Calculated properties

Al₂W₅ [R3̄m, #166] / r2SCAN meta-GGA / volume: 16 Å³/atom
(112̄0)-oriented MoV₆ surface [R3̄, #148], 16.7 Å thick layer / vdW-DF-cx / work function: 4.3 eV
Al3InN4 [Pm-3m] / HSE06 hybrid DFT / bulk modulus: 252 GPa
Ag₂AlGaTe₄ [P2₁, #4] / GGA-PBEsol / calculated band gap: 0.6 eV
AuBa₂InO₄ [P4/mmm, #123], neutral Au vacancy (V_Au), 32 atoms per supercell, pure elements as reference / DFT-LDA (remark: doubtful: it includes the strain energy of another functional's geometry) / defect formation energy: 1.8 eV
CdCs₃H₅ [I4/mcm, #140], Cu on the Cd site (Cu_Cd), 1/4 substitution / r2SCAN meta-GGA / lattice constant a: 8.329 Å / lattice constant c: 12.64 Å / mean distance from the doped site to its 4 nearest neighbours: 1.617 Å / change in volume per atom: -1.590 %
HfRh₆Ti [P4/mmm, #123] / SOGGA11 / density of states within about 0.4 eV of the Fermi level: 0.917 states/eV per atom
(110)-oriented PtSbSe surface [Pmn2₁, #31], 9.6 Å thick layer / optB88-vdW / density of states within about 0.2 eV of the Fermi level: 0.419 states/eV per atom